Calculated properties

Q: What does r2SCAN give for PrPS4 (space group I41/acd)?
A: The per-atom electron population of the occupied Pr(5d) states is 1.7, the per-atom electron population of the occupied P(3p) states is 2.8, the per-atom electron population of the occupied S(3p) states is 4.6 and the centre of gravity of the occupied S 3p states with respect to the top of the valence band is -2.07 eV.

Q: What does r2SCAN give for HfO₄Zn₂ (space group No. 12)?
A: The per-atom electron population of the occupied Zn(3d) states is 9.9, the centre of gravity of the occupied Zn 3d states with respect to the top of the valence band is -4.39 eV, the per-atom electron population of the occupied Hf(5d) states is 1.7, the centre of gravity of the occupied Hf 5d states with respect to the top of the valence band is -3.39 eV, the per-atom electron population of the occupied O(2p) states is 5.2 and the centre of gravity of the occupied O 2p states with respect to the top of the valence band is -2.54 eV.